First-principles data

Q: What does HSE06 ΔSCF on r²SCAN+rVV10 geometries give for a surface Cu atom (bonded to O, and to O of the adsorbate; 0.6 Å below the adsorbate-free surface's top heavy atom) beside intact adsorbed MeOH on pristine Cu$_{2}$O(111) (coverage 0.81 × 10¹⁴ cm⁻²) (remark: its lab check passed, but had no case like this; another termination may be more stable; the surface is metastable, as it has a lower form; includes a rearrangement of the slab; less sure for a transition metal in a compound)?
A: The XPS chemical shift of Cu 2p3/2 from the substrate component is 0.31 eV.